Computed values

| Formula | Case | Theory | Remark | Relative energy of the transition state (zero: separated neutral site and HF gas molecule) [eV] |
|---|---|---|---|---|
| near-interface Hf-O bond (regular, non-defective) in the HfO2/Si(001) stack | 1.7 Å into the amorphous HfO2 from interface 1, the upper (001) face of Si against HfO2, total charge 0, reaction: among the atoms of Hf-O + HF, a step that breaks Si-O, O-Hf, O-H and Hf-F and forms Si-F, O-H and O-Hf | HISS | one path at one site in one model; a more direct path may be much lower; not checked against measurements | 1.87 |